Within HSE06 hybrid DFT, Cd2K2O3 [P21/c] is found to have a theoretical smallest direct gap of 1.93 eV and a theoretical energy gap including spin-orbit interaction of 1.93 eV.